Simulation summary

(2×1)-reconstructed Si(100) with each dimer capped by one OH and one H (OH groups all on the same side of the row), MoO2Cl2 adsorbed on a full inhibitor layer of (dimethylamino)trimethylsilane (bound by SiMe3(NMe2) + H* → SiC3H9* + C2H7N; 3.4 per nm²), A = 1.18 nm², P = 10 Pa by transition-state theory on rev-vdW-DF2//r2SCAN+rVV10 (remark: not checked against measurements; with estimated vibrations) → log10 of the equilibrium fractional coverage by the intact molecule, ignoring reactions (400 °C) -11.2
reaction MoH2(EtCp)2* → MoH2(cyclo[C(CHCH3)CHCHCHCH])(EtCp)* + H* on Mo(110) by optB88-vdW//rev-vdW-DF2 (remark: the same calculation in rev-vdW-DF2 missed its lab check; it probably has a faster way to split) → activation barrier from the adsorbed reactant 0.35 eV, energy of the transition state relative to the gas-phase reactant -4.24 eV
MoOCl* decomposition to MoCl* + O* over Mo/N-terminated β-Mo2N(001) by optB88-vdW//rev-vdW-DF2 (remark: the same calculation in rev-vdW-DF2 missed its lab check) → activation barrier from the adsorbed reactant 1.72 eV
a-SiO2 with a surface OH coverage of 4.1 per nm², reaction O-H* + RuO4 → O-RuO3(OH)* at a full inhibitor layer of butylphosphonic acid (bound by BuPO3H2 + OH* → PC4H10O3* + H2O; 3.4 per nm²), 1.45 nm² of surface per supercell by r2SCAN+rVV10 (remark: one patch of a glass that a learned potential made; the slab has a lower form) → reacting H-O distance at the transition state (shorter of two) 1.01 Å, reacting H-O distance at the transition state (longer of two) 1.60 Å, reacting Ru-O distance at the transition state 2.40 Å
P in place of one Ta atom 0.6 Å below the N-terminated ε-TaN(10-11) surface, P relaxes off the site by RPBE on rescaled rev-vdW-DF2 geometries (remark: the same calculation in rev-vdW-DF2 missed its lab check on pure metals; reference state: metastable, as a structure with a displaced host atom lies lower) → segregation energy (from the like site 3.7 Å deep, negative if this site is favored) -4.49 eV
monoclinic HfO2 in P21/c, Sr on Hf's site, net spin 1 μB at charge +1 and 0 μB at charge 0, in a metastable form at charge 0 by DD-r2SCAN (remark: the host also self-traps holes; such values missed their lab check) → vertical photoionization energy (hole release from charge +1) 2.62 eV
the reaction cyclo[C(C(C)(CH))CHCHC(CH2)CHCH]* → cyclo[C(CC)CHCHC(CH2)CHCH]* + CH* on Ru(0001) by harmonic transition-state theory on RPBE//rev-vdW-DF2 → log10 of the forward rate constant in s⁻¹ (200 °C) 4.3, log10 of the forward rate constant in s⁻¹ (300 °C) 5.9, log10 of the forward rate constant in s⁻¹ (400 °C) 7.1, log10 of the backward rate constant in s⁻¹ (300 °C, per site at unit coverages) 2.8
H-covered Cu(111) surface (atomic H adlayer), slab area 0.9 × 10⁻¹⁴ cm² per cell by r2SCAN+rVV10//rev-vdW-DF2 → mean formation energy per adsorbate (15.5 per nm², against H2(g)) -0.31 eV, mean formation energy per adsorbate (17.7 per nm², against H2(g)) -0.27 eV
amorphous InGaZnO4 with a low mass density of 5.53 g cm⁻³, O atom (bonded to 1 In, 1 Ga and 1 Zn; 2.57 Å from the defect) at an O vacancy holding two H (charge 0; as two H on metals; the missing O was bonded to 3 In and 1 Ga; nearest metals Ga at 1.9 Å, In at 2.3 Å, In at 2.4 Å, In at 2.8 Å and In at 3.6 Å) by LAK on r2SCAN geometries (remark: such values missed their lab check; a learned potential made the glass; includes a lasting rearrangement of the glass) → quadrupole coupling C_Q of ¹⁷O 4.52 MHz
gas-phase abstraction Si(CH3)3(N(CH3)2) + CH3 → Si(CH3)3(N(CH2)(CH3)) + CH4 by r2SCAN-D4//ωB97X-D3(BJ) (remark: the same calculation in ωB97M-V missed its lab check on activation energies) → activation enthalpy at 298 K (from separated reactants, doublet path) 15.3 kJ/mol
silicon–gallium neutral-atom pair in isolation, for the lowest-energy unrestricted determinant found by scalar-relativistic r2SCAN → expectation value of S² (0.2 Å apart) 0.75, expectation value of S² (0.25 Å apart) 0.75, expectation value of S² (0.3 Å apart) 0.75, expectation value of S² (0.35 Å apart) 0.75, expectation value of S² (0.4 Å apart) 0.75, expectation value of S² (0.45 Å apart) 0.75
Ta (tantalum) in Im-3m, F trapped at a vacancy, F at a site neighboring 5 Ta by DFT-r2SCAN → shortest F-Ta distance 2.23 Å, distance of F from the nearest ideal Ta site (a vacated one) 1.31 Å
gaseous SnMe3(NCO)⁺, doublet, cation of: (isocyanato)trimethyltin by ωB97X-D3(BJ) → Hirshfeld charge on the Sn atom 0.76 e, least positive Hirshfeld charge on one methyl ligand 0.07 e, most positive Hirshfeld charge on one methyl ligand 0.29 e, Hirshfeld charge on the isocyanato ligand -0.17 e, Hirshfeld spin population on the Sn atom 0.14, lowest Hirshfeld spin population on one methyl ligand 0.05
yttrium- and vanadium-doped TiO2 anatase (1 Y and 1 V in place of titanium in 8 formula units), configuration: lowest energy found, stress: zero, space group: Cm, axes: ideal anatase with a ≤ b by r2SCAN+rVV10 (remark: not checked against measurements; functionals give different space groups; includes local shifts around the defects) → mean polar displacement of Ti along a 0.008 Å, mean polar displacement of Ti along b 0.000 Å, mean polar displacement of Ti along c 0.014 Å
amorphous oxide with a metal composition of In:Ga:Zn = 1:1:4, Zn atom (bonded to 5 O; 3.78 Å from the defect) at interstitial H (charge -1; as H on metal; nearest metals Zn at 1.7 Å, Zn at 1.8 Å, Zn at 2.2 Å, Zn at 2.7 Å and Zn at 2.9 Å) by LAK on r2SCAN geometries (remark: such values missed their lab check; a learned potential made the glass; usually not the lowest form at this charge) → quadrupole coupling C_Q of ⁶⁷Zn 27.9 MHz
Hf6NiSb2 in P-62m, geometry optimized at the r²SCAN level by HSE06 + Boltzmann transport with a constant mean free path (remark: not checked against measurements) → transverse orbital magnetoresistance Δρ/ρ (averaged over three axes, with field times mean free path at 100 T nm) 1.1 %, transverse orbital magnetoresistance Δρ/ρ (averaged over three axes, with field times mean free path at 1000 T nm) 42 %, longitudinal orbital magnetoresistance Δρ/ρ (averaged over three axes, with field times mean free path at 100 T nm) 0.48 %, longitudinal orbital magnetoresistance Δρ/ρ (averaged over three axes, with field times mean free path at 1000 T nm) 21 %
amorphous In-Ga-Zn oxide (In:Ga:Zn = 3:1:2), O atom (bonded to 1 In and 3 Zn; 3.71 Å from the defect) at an O vacancy (charge 0; the missing O was bonded to 2 In and 1 Ga; nearest metals Ga at 1.5 Å, In at 1.8 Å, In at 2.5 Å, Ga at 3.4 Å and Zn at 3.5 Å) by HSE06 on r2SCAN geometries (remark: such values missed their lab check; a learned potential made the glass) → quadrupole coupling C_Q of ¹⁷O 2.92 MHz
alpha-alumina in R-3c, S at the O position (S(O)), total magnetic moment 1 μB for q = +1 and 0 μB for q = 0 by DD-r2SCAN (remark: one charge is never the lowest (negative U); such values missed their lab check) → vertical emission energy if radiative (electron capture at charge +1) 6.08 eV, vertical photoionization energy (electron release from charge 0) 8.65 eV, vertical emission energy if radiative (hole capture at charge 0) 1.50 eV, vertical photoionization energy (hole release from charge +1) 4.07 eV
F on O's site in amorphous Ga-Zn oxide (Ga:Zn = 1:5), at an O site originally bonded to Ga at 1.84 Å, Zn at 1.96 Å, Zn at 2.06 Å, Zn at 2.15 Å by HISS (remark: a learned potential made the glass; not checked against measurements; one site in one model) → reaction energy of filling the O vacancy (negative if favourable) (from ½F2, charge 0 when empty and +1 when filled, Fermi level at the conduction band minimum) -3.84 eV, reaction energy of filling the O vacancy (negative if favourable) (from ½F2, charge +2 when empty and +1 when filled, Fermi level at the conduction band minimum) -6.25 eV
C replacing Si at the (113) twin boundary in C54-phase TiSi2, substituting on the most compressed Si site, one solute atom per 0.72 nm², with a the shortest axis and c the longest by DFT-r2SCAN (remark: not checked against measurements; the solute relaxes over 1 Å off that site) → segregation energy from a substitutional site in bulk TiSi2 (negative if bound) -1.63 eV
the gas-phase dissociative electron attachment e⁻ + IrF2(NH2) → IrF(NH2) + F⁻ by PBE0-D3(BJ)//ωB97X-D3(BJ) (remark: not checked against measurements; a ground state's spin is unsure) → thermochemical threshold energy at 0 K 0.55 eV
m-ZrO2(-111) hydroxylated with 4.5 bridging OH nm⁻², reaction C3H9Si* + H2O → C3H10OSi + H* at a full inhibitor layer of (dimethylamino)trimethylsilane (bound by SiMe3(NMe2) + H* → SiC3H9* + C2H7N; 3.0 per nm²), A = 1.33 nm², P = 10 Pa by transition-state theory on rev-vdW-DF2//r2SCAN+rVV10 (remark: r2SCAN+rVV10 missed its lab check on layers' densities and losses; a lower path may exist; with estimated vibrations) → log10 of the rate constant of the reaction from the adsorbed state in s⁻¹ (250 °C) 1.0
Mo5Si3 in I4/mcm, Si vacancy, the 8h Si site by DFT-r2SCAN → relaxation volume (192-site supercell) -5.1 Å³, distance from the vacant site to the nearest Mo atom 2.47 Å
bare TiN(100), reaction AlMe3 → C3H8Al* + H* (by C-H scission, with the H going to the surface's N; AlMe3 = trimethylaluminium), 1.16 nm² cell, gas at 10 Pa by transition-state theory on optB88-vdW//r2SCAN+rVV10 (remark: r2SCAN+rVV10 missed its lab check on sticking probabilities; the product can fall back, so it assumes a further step that takes 1 s; the product is barely a minimum; with estimated vibrations) → log10 of the net rate per site in s⁻¹, ignoring competing reactions (150 °C) -17.0, log10 of the net rate per site in s⁻¹, ignoring competing reactions (250 °C) -13.8, log10 of the net rate per site in s⁻¹, ignoring competing reactions (350 °C) -12.2, log10 of the net rate per site in s⁻¹, ignoring competing reactions (450 °C) -12.5
carbon–palladium neutral-atom pair in isolation, lowest potential curve found, separated-atom asymptote set to zero by scalar-relativistic r2SCAN (remark: not checked against measurements) → interaction energy (0.45 Å apart) 770.2 eV, interaction energy (0.5 Å apart) 574.6 eV, interaction energy (0.6 Å apart) 325.6 eV, interaction energy (0.7 Å apart) 179.5 eV, interaction energy (0.8 Å apart) 98.42 eV, interaction energy (0.9 Å apart) 53.90 eV
bond-breaking step that turns adsorbed SiH2F into adsorbed SiH2 plus fluorine adatom on Si/Ti-terminated Ti5Si3(0001) by harmonic transition-state theory on rev-vdW-DF2 (remark: this method missed its lab check on barriers; the program warned about an electronic state; the barrier may be too low, as DFT didn't follow the whole path) → log10 of the forward rate constant in s⁻¹ (200 °C) 8.6, log10 of the forward rate constant in s⁻¹ (300 °C) 9.4, log10 of the forward rate constant in s⁻¹ (400 °C) 9.9, log10 of the backward rate constant in s⁻¹ (300 °C, per site at unit coverages) 2.8
gas-phase dissociative electron attachment e⁻ + SnMe2Br2 → SnMeBr2⁻ + CH3 by r2SCAN-D4//ωB97X-D3(BJ) (remark: not checked against measurements) → thermochemical threshold energy at 0 K -0.51 eV
interstitial molecular O2 in amorphous In-Ga-Zn-O with In:Ga:Zn of 3:1:1, adjacent to a void, where the charge 0 state is a triplet O2 molecule with no metal bound to either O, Fermi energy at the conduction band edge, relative to gaseous O2 by DD-PBE0 (remark: a learned potential made the glass; not checked against measurements, and a related check on crystals missed; without dispersion; one site in one model; includes a lasting rearrangement of the glass) → formation energy (charge -1) 0.49 eV, formation energy (charge -2) -0.27 eV
bare RuAl(110), surface Ru atom (bonded to 6 Al and 4 Ru, and to 2 C of the adsorbate; 0.1 Å above the adsorbate-free surface's top heavy atom) beside intact adsorbed acetylacetone (enol), coverage 1.00 per nm² by r2SCAN+rVV10 → shortest bond length Ru-Al 2.49 Å, longest bond length Ru-Al 2.79 Å, shortest bond length Ru-Ru 2.91 Å, longest bond length Ru-Ru 3.08 Å, bond length Ru-C (to the adsorbate) 2.16 Å
MoSi2 (molybdenum disilicide) in I4/mmm, W on Mo's site at the stacking fault on (110), R = 1/4[1-11] by PBEsol on r2SCAN geometries (remark: not checked against measurements) → segregation energy (on the site nearest the fault plane, negative if bound) 0.064 eV, segregation energy (on the lowest site near the fault, negative if bound) 0.001 eV
a-Si3N4 surface bearing 4.3 NH2 groups and 4.3 NH groups per nm², reaction N-H* + WF6 → N-WF5* + HF at a full inhibitor layer of acetylacetone (enol) (bound by Hacac + NH2* → C5H7O2* + NH3; 3.4 per nm²), less one molecule per cell,, A = 1.16 nm², P = 10 Pa by transition-state theory on HSE06-D3(BJ)//r2SCAN+rVV10 (remark: not checked against measurements; from a constrained structure, not a true saddle; its edge-sharing tetrahedra may be unusually reactive; one patch of a glass that a learned potential made; the slab has a lower form; with estimated vibrations) → Arrhenius activation energy of the reaction from the adsorbed state (400 °C) 1.35 eV, log10 of the rate constant of the reaction from the adsorbed state in s⁻¹ (400 °C) 2.6, log10 of the reverse rate constant in s⁻¹ (400 °C) 12.9, log10 of the reaction probability per collision (400 °C) -10.9
Hf0.5Zr0.5O2 in the monoclinic P21/c phase with cation-site fractions of 3.12% Al and 3.12% Sc and a compensating O-site vacancy fraction of 1.56%, stress-free, Hf15Zr15AlScO63 SQS supercell, one configuration by DFT-r2SCAN → mean static permittivity (at fixed strain) 18.7, lowest principal static permittivity (at fixed strain) 15.9, middle principal static permittivity (at fixed strain) 19.6, highest principal static permittivity (at fixed strain) 20.6